compound & space group & system & theory & remark & result \\
\hline
(010) YbPtGe surface & #62 & 4.4 Å thick layer & SCAN+rVV10 & doubtful: it includes the strain energy of another functional's geometry & surface energy σ 1.40 J/m2 \\
Cr3Si-type Mo$_{3}$Pt & - & - & LDA & - & mean density of states in a window of roughly ±0.4 eV centred on E$_{F}$ 1.021 states/eV per atom \\
SrCdH$_{4}$F$_{8}$ & #22 & - & r2SCAN & - & optical transition energy (median) 16.20 eV; SrH$_{2}$F$_{4}$–CdH$_{2}$F$_{4}$ mixing energy (Fddd endmembers as reference) 2.863 meV atom⁻¹ \\
Cu2TeSe3 & Cc & As substituting for Se (site 2 of 3), 1 in 18 & r2SCAN & - & calculated widest DOS gap near the Fermi level E$_{F}$ 0.412 eV; calculated E$_{gap}$ (HOMO-LUMO) 0.000 eV \\
SnSTe & #160 & neutral vacancy on the S sublattice (site 2 of 2), 24-atom supercell, referenced to the pure elements & PBEsol & - & defect formation enthalpy ΔH$_{f}$ 1.05 eV \\
Hf$_{2}$NbTe$_{2}$ & #139 & 2D slab, 1 monolayer & rev-vdW-DF2 & - & electron work function 4.13 eV \\
Pt$_{4}$NiPd$_{3}$Au$_{4}$Ga$_{4}$ & #107 & - & r2SCAN & - & mean density of states in a window of roughly ±0.4 eV centred on E$_{F}$ 0.284 states/eV per atom; PtPdAuGa–PtNiAuGa mixing energy (P4mm endmembers as reference) 10.10 meV atom⁻¹ \\
(100) In$_{2}$GaTe$_{2}$Se surface & #107 & 6.3 Å thick layer & r2SCAN & - & mean nearest-neighbor separation 2.779 Å; slab thickness d between the centres of the outermost atoms 4.716 Å; separation of the closest pair of atoms 2.651 Å \\